We ran rev-vdW-DF2 on the reaction SiI2N(C(CH3)(NCH3))(CH3)* → SiIN(C(CH3)(NCH3))(CH3)* + I* on Ru/Si-terminated CsCl-type RuSi(110) (remark: not checked against measurements) and found that its reaction energy (each species adsorbed separately) is -0.40 eV.
When Si–H bond breaking by F⁻ attack on Si(GeH$_3$)$_2$(SiH$_3$)-H in water (cluster model for SiGe) (3 further explicit waters, etchant at 1 mol/L, associative path) is calculated with ωB97M-V/SMD//B3LYP-D4 (remark: this method missed its lab check), the Gibbs energy of the reactant complex relative to the separated reactants (25 °C) is 36.0 kJ/mol, the Gibbs energy of the first transition state relative to the separated reactants (Si-F forms, 25 °C) is 55.1 kJ/mol, the Gibbs energy of the intermediate relative to the separated reactants (adduct, 25 °C) is 50.0 kJ/mol, the Gibbs energy of the second transition state relative to the separated reactants (Si-H breaks and H transfer, 25 °C) is 130.0 kJ/mol and the Gibbs energy of the product complex relative to the separated reactants (25 °C) is -6.5 kJ/mol.
When an In atom (bonded to 6 O at 2.11 to 2.62 Å) in amorphous multicomponent oxide with In, Ga and Zn cations in a mole ratio of 2:1:1 (defect-free, quenched sample 6) is calculated with HSE06 on r²SCAN geometries (remark: such values missed their lab check, which had only other elements; a learned potential made the glass), the quadrupole coupling C_Q of ¹¹⁵In is 338 MHz.
When the gas-phase reaction RuCpCl(CO)2 → RuCpCl(CO) + CO is calculated with PBE0-D3(BJ) (remark: this method missed its lab check), the bond dissociation enthalpy at 298 K is 167.8 kJ/mol and the reaction entropy at 298 K and 1 bar is 158 J/(mol K).
We ran r²SCAN-D4/SMD//B3LYP-D4 on the H$_3$O⁺-assisted cleavage of the Si–N bond of Si(NH$_2$)$_2$(OH)-N(SiH$_3$)$_2$ (a Si3N4 model cluster) by HF in water (3 further explicit waters, etchant at 1 mol/L, its parts already together, associative path) (remark: this method missed its lab check; in ωB97M-V/SMD it lies below a neighboring minimum, so is no barrier from that side) and found that its Gibbs energy of the fourth transition state relative to the separated reactants (H transfer, 25 °C) is -93.4 kJ/mol.
We ran RPBE//rev-vdW-DF2 on the splitting of surface-bound SiO into adsorbed oxygen and silicon atoms on Ru(10-11) (remark: not checked against measurements) and found that its reaction energy (each species adsorbed separately) is -0.59 eV.
We ran a collision-limit estimate on r²SCAN-D4//PBE0-D3(BJ) on the gas-phase reaction Mo(NH2)5 → Mo(NH2)4 + NH2 (remark: not checked against measurements) and found that its log10 of an upper bound on the high-pressure rate constant in s⁻¹ (200 °C) is -13.7, its log10 of an upper bound on the high-pressure rate constant in s⁻¹ (300 °C) is -8.4 and its log10 of an upper bound on the high-pressure rate constant in s⁻¹ (400 °C) is -4.7.
We ran r2SCAN on wurtzite GaN with Li on 8.33% of the cation sites and Hf on 16.7% of the cation sites (stress-free, one quasi-random Ga36Hf8Li4N48 cell) (remark: the same calculation in r2SCAN+rVV10 missed its lab check) and found that its optical permittivity perpendicular to c is 5.63 and its optical permittivity along c is 5.82.